Crystal & Space group & System & Method & Remark & Result \\
\hline
Ca3Ga5 & No. 63 & holes & HSE06 with spin–orbit coupling & - & Seebeck coefficient at 900 K (doping 1e+18 per cm³) 18 μV/K; Seebeck coefficient at 900 K (doping 1e+19 per cm³) 18 μV/K; Seebeck coefficient at 900 K (doping 1e+20 per cm³) 18 μV/K; Seebeck coefficient at 900 K (doping 1e+21 per cm³) 14 μV/K \\
AlN (aluminum nitride) & No. 160 & holes & r²SCAN with spin–orbit coupling & - & Seebeck coefficient at 900 K (doping 1e+18 per cm³) 832 μV/K; Seebeck coefficient at 900 K (doping 1e+19 per cm³) 634 μV/K; Seebeck coefficient at 900 K (doping 1e+20 per cm³) 437 μV/K; Seebeck coefficient at 900 K (doping 1e+21 per cm³) 248 μV/K \\
HgBr2 (mercuric bromide) & No. 164 & electrons & HSE06 with spin–orbit coupling & - & Seebeck coefficient at 900 K (doping 1e+18 per cm³) -468 μV/K; Seebeck coefficient at 900 K (doping 1e+19 per cm³) -274 μV/K; Seebeck coefficient at 900 K (doping 1e+20 per cm³) -115 μV/K \\
Sr2Al2O5 & Ima2 & holes & HSE06 with spin–orbit coupling & - & Seebeck coefficient at 900 K (doping 1e+18 per cm³) 704 μV/K; Seebeck coefficient at 900 K (doping 1e+19 per cm³) 506 μV/K; Seebeck coefficient at 900 K (doping 1e+20 per cm³) 308 μV/K; Seebeck coefficient at 900 K (doping 1e+21 per cm³) 126 μV/K \\
scheelite-type BaWO4 & I41/a & holes & r²SCAN with spin–orbit coupling & The holes are so heavy that they may hop rather than move in bands, which the calculation assumes & Seebeck coefficient at 900 K (doping 1e+18 per cm³) 869 μV/K; Seebeck coefficient at 900 K (doping 1e+19 per cm³) 671 μV/K; Seebeck coefficient at 900 K (doping 1e+20 per cm³) 472 μV/K; Seebeck coefficient at 900 K (doping 1e+21 per cm³) 274 μV/K \\
calcite-type InBO3 & R-3c & electrons & r²SCAN with spin–orbit coupling & - & Seebeck coefficient at 900 K (doping 1e+18 per cm³) -537 μV/K; Seebeck coefficient at 900 K (doping 1e+19 per cm³) -340 μV/K; Seebeck coefficient at 900 K (doping 1e+20 per cm³) -158 μV/K \\
y-yttrium disilicate & - & electrons & HSE06 with spin–orbit coupling & - & Seebeck coefficient at 900 K (doping 1e+18 per cm³) -579 μV/K; Seebeck coefficient at 900 K (doping 1e+19 per cm³) -382 μV/K; Seebeck coefficient at 900 K (doping 1e+20 per cm³) -195 μV/K; Seebeck coefficient at 900 K (doping 1e+21 per cm³) -66 μV/K \\
Ba2Ge5O18Si3 & No. 174 & electrons & r²SCAN with spin–orbit coupling & - & Seebeck coefficient at 900 K (doping 1e+18 per cm³) -546 μV/K; Seebeck coefficient at 900 K (doping 1e+19 per cm³) -349 μV/K; Seebeck coefficient at 900 K (doping 1e+20 per cm³) -165 μV/K \\
weberite-type La3O7Ta & - & holes & HSE06 with spin–orbit coupling & - & Seebeck coefficient at 900 K (doping 1e+18 per cm³) 757 μV/K; Seebeck coefficient at 900 K (doping 1e+19 per cm³) 559 μV/K; Seebeck coefficient at 900 K (doping 1e+20 per cm³) 362 μV/K; Seebeck coefficient at 900 K (doping 1e+21 per cm³) 173 μV/K \\
pyrochlore lanthanum dititanate & No. 227 & electrons & HSE06 with spin–orbit coupling & - & Seebeck coefficient at 900 K (doping 1e+18 per cm³) -791 μV/K; Seebeck coefficient at 900 K (doping 1e+19 per cm³) -593 μV/K; Seebeck coefficient at 900 K (doping 1e+20 per cm³) -398 μV/K; Seebeck coefficient at 900 K (doping 1e+21 per cm³) -220 μV/K \\
AgGaSnTe4 & I-4 & holes & r²SCAN with spin–orbit coupling & The undoped crystal's own electrons and holes change the coefficient by 10 μV/K or more up to 10¹⁹ per cm³ at 900 K, and the second set's often at heavier doping and lower temperature too. Those values hang on the gap, and on giving electrons and holes the same relaxation time. r2SCAN usually makes a gap too narrow. HSE06 gives these bands a gap of 0.96 eV & Seebeck coefficient at 900 K (doping 1e+18 per cm³) 184 μV/K; Seebeck coefficient at 900 K (doping 1e+19 per cm³) 395 μV/K; Seebeck coefficient at 900 K (doping 1e+20 per cm³) 242 μV/K; Seebeck coefficient at 900 K (doping 1e+21 per cm³) 111 μV/K \\
ordered InTe0.5S2.5 & No. 1 & holes & r²SCAN with spin–orbit coupling & - & Seebeck coefficient at 900 K (doping 1e+18 per cm³) 802 μV/K; Seebeck coefficient at 900 K (doping 1e+19 per cm³) 604 μV/K; Seebeck coefficient at 900 K (doping 1e+20 per cm³) 405 μV/K; Seebeck coefficient at 900 K (doping 1e+21 per cm³) 206 μV/K \\
O6Rh2Te & No. 136 & holes & r²SCAN with spin–orbit coupling & The undoped crystal's own electrons and holes change the coefficient by 10 μV/K or more up to 10²⁰ per cm³ at 300 K, up to 10²¹ at 600 K and up to 10²¹ at 900 K, and the second set's often at heavier doping and lower temperature too. Those values, of which some even have their sign reversed, hang on the gap, and on giving electrons and holes the same relaxation time. r2SCAN usually makes a gap too narrow. HSE06 gives these bands a gap of 1.51 eV & Seebeck coefficient at 900 K (doping 1e+18 per cm³) -142 μV/K; Seebeck coefficient at 900 K (doping 1e+19 per cm³) -142 μV/K; Seebeck coefficient at 900 K (doping 1e+20 per cm³) -138 μV/K; Seebeck coefficient at 900 K (doping 1e+21 per cm³) -48 μV/K \\
ordered Ba0.5Ca0.5As & No. 189 & holes & HSE06 with spin–orbit coupling & - & Seebeck coefficient at 900 K (doping 1e+18 per cm³) -224 μV/K; Seebeck coefficient at 900 K (doping 1e+19 per cm³) 41 μV/K; Seebeck coefficient at 900 K (doping 1e+20 per cm³) 224 μV/K; Seebeck coefficient at 900 K (doping 1e+21 per cm³) 95 μV/K \\
AlPS4 & P222 & holes & r²SCAN with spin–orbit coupling & - & Seebeck coefficient at 900 K (doping 1e+18 per cm³) 712 μV/K; Seebeck coefficient at 900 K (doping 1e+19 per cm³) 514 μV/K; Seebeck coefficient at 900 K (doping 1e+20 per cm³) 317 μV/K; Seebeck coefficient at 900 K (doping 1e+21 per cm³) 131 μV/K \\
AgCuAl2S4 & I-42m & holes & r²SCAN with spin–orbit coupling & - & Seebeck coefficient at 900 K (doping 1e+18 per cm³) 791 μV/K; Seebeck coefficient at 900 K (doping 1e+19 per cm³) 593 μV/K; Seebeck coefficient at 900 K (doping 1e+20 per cm³) 396 μV/K; Seebeck coefficient at 900 K (doping 1e+21 per cm³) 208 μV/K \\